Calculated properties

| Compound | System | Functional | Remark | Result |
|---|---|---|---|---|
| wurtzite AlN | nitrogen vacancy neighboring substitutional oxygen on the nitrogen site (VN–ON), charge -1, spin 1/2, about Cs symmetry, nucleus: Al with 3 N at 1.91 to 1.95 Å, 2.65 Å from the atom with the most spin, mean of 2 alike | DD-PBE0 on HSE06 geometries | the isotropic part lacks core polarization | isotropic hyperfine parameter a for ²⁷Al 340 MHz; b(²⁷Al) = (A$_∥$ − A$_{iso}$)/2 19.5 MHz |
| bare C54 TiSi$_2$(001) surface | inhibitor layer of acetylacetone (enol) (bound by Hacac → C5H7O2* + H*), 1.57 nm² cell, 0.6 molecules per nm² | r2SCAN+rVV10 | the slab has a lower form | θ$_{vdW}$ 0.23; maximum opening diameter 8.7 angstrom; mean h$_{top}$ of the molecules, measured from the surface 5.0 angstrom |